Simulation summary

* AlN(0001) with 3/4 ML of F (1 ML = one per top-layer Al atom), surface Al atom (bonded to 3 N, and to C of the adsorbate; 1.7 Å below the adsorbate-free surface's top heavy atom) beside intact adsorbed InMe3, coverage 1.00 per nm²: r2SCAN ΔSCF on r2SCAN+rVV10 geometries (remark: its lab check passed, but had no case like this; the slab has an unscreened polarization field; partly dissociated, with a bond stretched by over 18%; at best metastable, as a reacted form is lower; a bond of the surface opens) final-state (screening) contribution to the Al 2p3/2 binding energy shift from the substrate line 0.06 eV